Simulation summary

Q: What does DFT-LDA give for a neutral Nb vacancy in NbRu2Fe (P4/mmm) (32-atom cell, from the pure elements)?
A: The formation energy is 3.07 eV.

Q: What does vdW-DF give for neutral lanthanum on the palladium site (La$_\text{Pd}$) in tetragonal InPd$_2$La$_2$ (P4/mbm) (supercell size: 30 atoms, reference: pure elements) (remark: doubtful: it includes the strain energy of another functional's geometry)?
A: The formation energy is 3.68 eV.